Formula, Symmetry, System, Method, Density of states within about 0.4 eV of the Fermi energy [states/eV per atom]
PbSi2Ge3, Imm2, "As_Ge (next to 2 Pb and 2 Si), 6.67% As-doped", DFT (PBE), 0.153
lithium gold germanide Li2AuGe, F-43m, "V_Li (q = 0) (next to 4 Ge and 4 Li), cell size N_atoms = 32", PBE+D3(BJ), 0.264